Calculated properties

Formula  Symmetry  Method  κL along a at 600 K (HSE06, BTE) [W/(m·K)]  κph,b (600 K, HSE06 BTE) [W/(m·K)]  Lattice thermal conductivity along the c axis at 600 K (BTE, HSE06) [W/(m·K)]  Phonon mean-free-path at a normalised accumulated thermal conductivity of 0.5 at 600 K (Peierls–Boltzmann equation, HSE06) [nm]  Directionally averaged lattice thermal conductivity κL of the isotopically pure crystal at 600 K from the HSE06 phonon BTE [W/(m·K)]  Relative weight of the four-phonon channel in the scattering of phonons that carry heat, from HSE06-based Boltzmann transport at 600 K [%]
strontium zirconium oxide Sr6ZrO8  Fm-3m, No. 225  DFT-HSE06  2.34  2.34  2.34  17.0  2.34  11.9
calcium zirconium oxide Ca6ZrO8  Fm-3m, No. 225  DFT-HSE06  3.52  3.52  3.52  21.7  3.53  9.0